Within LAK ΔSCF on r2SCAN geometries, an O atom (neighbours Zn at 2.08 Å (which has 4 O), In at 2.08 Å (5 O), In at 2.12 Å (4 O), Ga at 2.12 Å (5 O)) in low-density amorphous InGaZnO₄ (4.75 g/cm³) (defect-free quenched configuration #6) (remark: not checked against measurements; a learned potential made the glass) is found to have a core-level O 1s binding-energy shift (relative to its element's mean in the defect-free film) of 0.03 eV.